Computed values

Task: estimate the hybrid DFT (HSE06) result for Si_Hf–C_O in baddeleyite-type HfO2 (charge +1, spin 1/2, on the O site with 4 Hf at a mean 2.20 Å, about C1 symmetry, nucleus: Hf with 7 O at 2.02 to 2.30 Å, 3.19 Å from the atom with the most spin) (remark: this charge is never the stable one; the isotropic part lacks core polarization).
Answer: isotropic ¹⁷⁷Hf hyperfine coupling a 14.7 MHz and axial ¹⁷⁷Hf hyperfine coupling b (A∥ = a + 2b) 1.10 MHz

Q: What does PBEsol on HSE06 geometries give for a Vac_Si center in HfO4Si (I41/amd, #141) (charge -1, spin 1/2, about C1 symmetry, nucleus: Hf with 8 O at 2.08 to 2.26 Å, 3.08 Å from the atom with the most spin) (remark: the isotropic part lacks core polarization)?
A: The isotropic ¹⁷⁷Hf hyperfine coupling a is -4.54 MHz and the axial ¹⁷⁷Hf hyperfine coupling b (A∥ = a + 2b) is 0.62 MHz.

Q: What does PBEsol on HSE06 geometries give for a H_i center in HfO4Zr (Pc, #7) (polar orthorhombic phase, Hf and Zr in alternate (001) planes, charge 0, spin 1/2, about C1 symmetry, nucleus: Hf with 7 O at 2.04 to 2.31 Å and 1 H at 2.41 Å, 3.37 Å from the atom with the most spin) (remark: hardly checked against measurements for such a metal; this charge is never the stable one; the isotropic part lacks core polarization)?
A: The isotropic ¹⁷⁷Hf hyperfine coupling a is -5.46 MHz and the axial ¹⁷⁷Hf hyperfine coupling b (A∥ = a + 2b) is 1.46 MHz.